We ran PBEsol+DMFT at 600 K with a fixed double counting, paramagnetic on NiAs-type NiS (double counting: fixed, kelvin: 600) and found that its maximum persistent local magnetic moment along one axis in the paramagnetic state (DMFT) is 0.20 μB and its highest DMFT-calculated instantaneous local moment along the quantization axis is 1.11 μB.
We ran PBEsol+DMFT at 600 K, paramagnetic on rhombohedral CoSi(BO3)2 (R-3) (double counting: following, bands: pbesol, kelvin: 600) and found that its maximum persistent local magnetic moment along one axis in the paramagnetic state (DMFT) is 2.90 μB and its highest DMFT-calculated instantaneous local moment along the quantization axis is 2.91 μB.